Computed values

formula	symmetry	case	method	remark	result	experimental value
Zn$_2$SiO$_4$ phase II	-	-	HSE06	-	formation energy per atom -2.18 eV atom⁻¹	Zn2SiO4 (R-3): formation enthalpy = -1636.7 kJ/mol (298 K)
(11-20) intermetallic Ni$_2$CuAl$_4$ surface	R-3m	8.1 Å film	r²SCAN	-	mean nearest-neighbour (NN) spacing 2.413 Å; film thickness (nucleus to nucleus) 6.263 Å; minimum interatomic distance 2.332 Å	-
(100) In$_4$GaAs$_4$Sb surface	I-4m2	4.3 Å film	MACE-MPA-0 (machine-learned potential)	-	surface energy γ 0.39 J m⁻²	-
MoSTe	P3m1	-	PBEsol+DMFT	-	largest screened d-shell local moment in the paramagnetic phase 0.076 μB; largest unscreened (instantaneous) d-shell local moment 1.770 μB	-
Nb$_2$C (niobium carbide)	P-3m1	Sb$_\text{Nb}$, 1 in 18	r2SCAN+SOC	-	density of states within about 0.4 eV of the Fermi energy 0.353 states/eV per atom	-
ZrPd2In	Fm-3m	-	HSE06	-	calculated bandgap 0.00 eV	band gap = 0 eV (Heusler, a metal, no gap)
CaZnO$_2$ (calcium zinc oxide)	Pnma	-	MACE-MPA-0 (machine-learned potential)	-	formation energy per atom -2.29 eV atom⁻¹	-
HfNi$_2$Si$_2$ (hafnium nickel silicide)	I4/mmm	Al$_\text{Ni}$, 1 in 10	r2SCAN-L	-	density of states within about 0.4 eV of the Fermi energy 0.433 states/eV per atom	-
(100) HPN$_2$ surface	P2$_1$2$_1$2$_1$	9.3 Å film	HSE06	-	calculated bandgap 3.43 eV	-
Mg$_2$CdZn$_5$O$_8$ (magnesium cadmium zinc oxide)	P3m1	neutral V$_\text{Cd}$, 64-atom cell	LDA	-	net μ$_{spin}$ per cell 0.000 μB; largest local magnetic moment (spin contribution) 0.000 μB	-
SrLa$_2$AlO (strontium lanthanum aluminum oxide)	P4/mmm	-	r2SCAN+SOC	-	density of states within about 0.4 eV of the Fermi energy 0.485 states/eV per atom	-
(010) intermetallic SrAg$_2$InGa surface	Imm2	8.9 Å film	r²SCAN	doubtful	density of states within about 0.2 eV of the Fermi energy 0.357 states/eV per atom	-
intermetallic Y$_3$Cu$_2$Zn$_4$	-	(001) thin film, about 8 Å thick (on the ordered crystal's own axes)	GGA-PBEsol	-	work function Φ 3.64 eV	-
Ga$_4$Al$_3$N$_5$P$_2$	Cm	neutral V$_\text{Ga}$ (site 2 of 4), 28-atom cell, from the pure elements	GGA-PBEsol	-	E$_f$ 5.80 eV	-
(110) intermetallic Mg$_2$Pd$_3$Zn surface	P4/mmm	6.3 Å film	GGA-PBEsol	-	work function Φ 4.21 eV	-
Ga$_3$P$_2$As	P3m1	neutral As$_\text{Ga}$ (site 4 of 6), 48-atom cell, from the pure elements	MS0	doubtful: it includes the strain energy of another functional's geometry	E$_f$ 2.50 eV	-